Calculated properties

DFT (PBE) run on Pt8In2P (P4/mmm, no. 123) finished: ρ_calc = 16.86 g/cm3, average distance from each atom to its closest neighbor = 2.662 angstrom, a-axis lattice constant = 4.004 angstrom, unit-cell edge length c = 11.19 angstrom, ⟨d⟩ from the P site to its 8 NNs = 2.460 angstrom [measured: a = 3.95, c = 11.02 Å (tetragonal)]
r2SCAN+D3(BJ) run on In2TeSe (R3m) finished: computed band gap = 0.53 eV
MACE-MPA-0 (machine-learned potential) run on BiCu2PS2 (I4/mmm, no. 139) finished: second-order elastic constant C44 = 2.85 GPa, Poisson's ratio (Hill) = 0.375
DFT (PBE) run on Ge3Si7 (R3m, no. 160), at 1.5 GPa finished: volume = 21.1 Å^3/atom
PET-MAD-S 1.6 (machine-learned potential) run on Mg3CdS3Se (Amm2, no. 38) finished: formation enthalpy = -1.42 eV per atom
GFN1-xTB (tight binding) run on B8N7P (Cm, no. 8), under uniaxial strain of +0.8% in the [100] direction finished: volume = 6.6 Å^3/atom
CHGNet 0.3.0 (machine-learned potential) run on GaAlAs2 (Cm, no. 8), under uniaxial strain of -0.75% in the [100] direction finished: elastic strain energy = 0.137 meV per atom, σ (uniaxial, tension positive) = -0.233 GPa
DFT (PBE) run on Ga2AlP3 (P3m1, no. 156), +0.5% biaxial strain parallel to (11-20) finished: volume = 21.0 Å^3/atom